First-principles data

Crystal; Symmetry; Case; Method; Remark; Result
gaseous WFCl⁻; -; quartet, anion of: chlorofluorotungsten; ωB97M-V//ωB97X-D3(BJ); "the doublet is spin-contaminated, so the true gap may differ much; a ground state's spin is unsure"; relative electronic energy of the doublet state (quartet = 0) 0.52 eV
sinoite (disilicon dinitride oxide); -; V_O, charge -1, spin 1/2, about C1 symmetry, nucleus: Si with 3 N at 1.79 to 1.83 Å and 1 Si at 2.38 Å, 2.38 Å from the atom with the most spin; HSE06; the isotropic part lacks core polarization; "isotropic HFCC of ²⁹Si -1.43 MHz; axial spin-dipolar term b of the ²⁹Si A-tensor (A∥ = a_iso + 2b) -17.8 MHz"
zinc-blende AlAs; F-43m; Rh on Al's site, with the pure elements as reservoirs; r²SCAN with HSE06 band edges; not checked against measurements; "formation energy with the Fermi level at midgap 2.42 eV; favored charge state for the Fermi level at the gap center 0.00 e"
bare Cu2O(111); -; ligand transfer O* + SOCl2 → O-SOCl* + Cl*, which hands Cl to a top Cu atom (originally bonded to 1 O), 1.24 nm² cell; HSE06-D3(BJ)//r²SCAN+rVV10; "not checked against measurements; a higher saddle may lie on the way; a lower path may exist; its electronic state is in doubt; the path was followed in a higher electronic state; the saddle covers only a later part of the step; the saddle may be that of another motion"; activation energy from the initial state 0.11 eV
decomposition of chemisorbed or physisorbed AlH2 to surface-bound AlH and H on Al/Co-terminated CoAl(110); -; -; RPBE//rev-vdW-DF2; this method puts whole depositions too far uphill; ΔE_r (each adsorbed species calculated separately) -0.09 eV
formation of rearranged HfH2(SH)⁻ and neutral H by DEA to HfH3(SH) in the gas phase; -; -; ωB97M-V//ωB97X-D3(BJ); not checked against measurements; thermodynamic energy threshold E_thr at 0 K -0.01 eV
amorphous In-Ga-Zn oxide (In:Ga:Zn = 1:3:2); -; "O atom (bonded to 2 In and 1 Ga; 2.98 Å from the defect) at an O vacancy (charge +2; the missing O was bonded to 1 In, 1 Ga and 1 Zn; nearest metals Zn at 2.4 Å, In at 2.5 Å, Ga at 2.8 Å, Zn at 3.1 Å and Zn at 3.3 Å)"; LAK on r²SCAN geometries; "such values missed their lab check; a learned potential made the glass; the sign means little, as η is near 1"; nuclear quadrupole coupling constant C_Q of ¹⁷O -5.41 MHz
non-crystalline SiO2; -; one H2 molecule, at the bottleneck of one simulation cell, within a ring of 6 Si and 6 O, centered 2.3 Å from the nearest atom of the unperturbed glass, shortest contact H···O 2.42 Å; r²SCAN+rVV10; a learned potential made the glass; "jump length across the barrier 4.4 angstrom; largest net host-atom displacement for the hop across the barrier 0.1 angstrom; activation energy for that single hop out of the shallower well (coarser computational settings) 0.29 eV; hopping barrier for that one jump from its deeper minimum, using coarser settings 0.32 eV"
reaction Cu(P(CH3)3)(acac)* → Cu(P(CH3)3)* + acac* on Cu(111); -; acac: acetylacetonate; RPBE//rev-vdW-DF2; this method puts whole depositions too far uphill; ΔE_r (each adsorbed species calculated separately) 0.07 eV
H at the Σ9 (221)[1-10] symmetric tilt grain boundary in fcc Ir; -; one solute atom per 0.89 nm²; r2SCAN; not checked against measurements; free-surface segregation energy, ΔE_seg^FS, relative to interstitial solute in bulk Ir, for the lowest-energy site on either fracture surface (negative = segregation favored) -1.69 eV
Co (cobalt); Fm-3m; freestanding 0.2-nm-thick (111)-oriented thin film, 1 ML, T = 300 K, I ∥ [1-21]; PBEsol; not checked against measurements; "ballistic conductance per unit width 7.99 G₀/nm; ballistic conductance per unit cross-sectional area 3.10 ×10¹⁵ S/m²; ballistic conductance per area normalized to the bulk value 1.85; bulk-normalized conductivity (CRTA, same τ as bulk) 2.20; majority-spin fraction of the ballistic conductance 20 %"
AbbA CbA-stacked antiparallel heterobilayer of SnS2 on GaS; -; stacking order: bottom → top, anions: uppercase, in-plane lattices: strained to match; optB86b-vdW; not checked against measurements; "valence band edge E_v relative to the vacuum above the top surface -6.292 eV; E_CBM − E_vac (top side) -5.332 eV"
CCHCHCHCHCC* + O* → CCHCHCCHCC* + OH* step on the (110) surface of Mo; -; -; harmonic transition-state theory on RPBE//rev-vdW-DF2; -; "log10 of the forward reaction rate per site in s⁻¹ at unit coverages and 200 °C -3.4; log10 of the forward reaction rate per site in s⁻¹ at unit coverages and 300 °C -0.5; log10 of the forward reaction rate per site in s⁻¹ at unit coverages and 400 °C 1.6; log10 of the reverse rate constant in s⁻¹ at 300 °C, per site at unit coverages 6.7"
cubic Y2O3; Ia-3; Si on Y's site, in its lowest form at each charge; HSE06; not checked against measurements; "(+/−) level relative to the valence band maximum 4.69 eV; pressure coefficient of the (+1/-1) transition level relative to the valence band maximum 37 meV/GPa; pressure coefficient of the energy separation from the (+1/-1) level up to the CBM -8 meV/GPa"
polar orthorhombic (Pca21) ZrO2 with Nb on 3.12% of the cation sites and N on 1.56% of the anion sites; -; fully relaxed, one Zr31NbO63N special quasirandom structure (SQS), single-domain, x_1 along the long axis and x_3 along P, with P referenced to fluorite; r2SCAN; not checked against measurements; "stiffness matrix element C44 86 GPa; stiffness matrix element C55 83 GPa; stiffness matrix element C66 119 GPa"
B-doped wurtzite GaN with B on 4.17% of cation sites; -; (0001) layer under equibiaxial strain of -3%, one Ga46B2N48 special quasi-random cell, domain-wall-free polarity inversion through the h-BN-like layered structure; r²SCAN+rVV10; -; "spontaneous polarization P_s (half the switched charge along c) 149.5 μC cm⁻²; mean anion displacement relative to the cations 1.366 angstrom; average effective charge carried by an anion during switching -2.88 e"
interlayer of oxygen (27.7 atoms/nm²) sandwiched between two (111) surfaces of L1_2-ordered Al3Sc; -; written bottom/top, close-packed rows ∥, the two leads aligned with each other; PBEsol + Landauer transport; "the same calculation in r2SCAN missed its lab check on sharp joins of pure metals; an idealized interface; tunneling, so only an order of magnitude; a lower structure may exist"; "specific resistance (resistance × area) 209 fΩ m²; average reflection probability R 99.1 %; Landauer conductance per unit area 0.004754 ×10¹⁵ S/m²"
uncovered (0001) face of ruthenium; -; "Cl atom (in ClIn; bonded to In) of reacted InCl3 (split into ClIn (on Ru) and 2 × Cl (on Ru)), 0.99 nm⁻² coverage"; r²SCAN on r²SCAN+rVV10 geometries; "other products may be lower; a charge-transfer final state, so the main line may lie higher"; "Q_Bader of Cl (final state, incl. core-hole charge) 0.04 e; Bader electrons gained by the adsorbate upon core-hole creation (overestimates the charge transfer) 0.83"
F on O's site in amorphous In-Ga oxide (In:Ga = 1:2); -; at an O site originally bonded to Ga at 1.79 Å, Ga at 1.83 Å, Fermi level at the conduction band minimum, against ½F2 and ½O2; r2SCAN; "a learned potential made the glass; not checked against measurements; one site in one model"; "ΔE_f (charge +1) -0.70 eV; ΔE_f (charge -1) -0.37 eV"
dissociative (e,2e) reaction of gas-phase SiF3 leading to neutral SiF2 and the F⁺ ion; -; -; B2GP-PLYP-D3(BJ)//ωB97X-D3(BJ); not checked against measurements; thermodynamic energy threshold E_thr at 0 K 21.88 eV
otherwise bare Ge(001)-(2×1); -; "reaction SiCl2* → SiCl* + Cl* (decomposition of an adsorbed fragment; the group's Cl moves to a surface Ge atom that is bonded to its site) bridging neighbouring atoms of two dimers in one row (Ge and Ge), surface supercell of 2.56 nm²"; rev-vdW-DF2//r²SCAN+rVV10; not checked against measurements; reaction energy ΔE 0.04 eV
W(110) + 3.5 F nm⁻² (terrace); -; etch step *WF + *F → WF2(g) (the W is an adatom, and takes F from the terrace), cell area 1.13 nm²; RPBE//r²SCAN+rVV10; not checked against measurements; "ΔE_rxn before desorption of the products -0.13 eV; reaction energy to the most stable adsorbed product state found -0.29 eV"
gaseous YI2(OH); -; name: hydroxodiiodoyttrium; ωB97M-V without VV10//ωB97X-D3(BJ); -; molecular dipole moment 3.08 D
clean α-Al2O3(0001); -; "surface O atom (bonded to 5 Al; 2.2 Å below the adsorbate-free surface's top heavy atom) beside reacted ZnEt2 (split into C2H5Zn (on O) and C2H5 (on Al)), 0.73 nm⁻² coverage"; r²SCAN ΔSCF on r²SCAN+rVV10 geometries; "its lab check passed, but had no case like this; other products may be lower"; "BE(O 1s) relative to E_vac of the surface prior to adsorption (single-line experimental calibration) 535.71 eV; O 1s BE shift from the substrate signal 0.37 eV; O 1s CLS in the initial-state approximation, relative to the substrate peak 0.46 eV; O 1s XPS shift due to final-state effects, measured from the substrate's own peak -0.09 eV"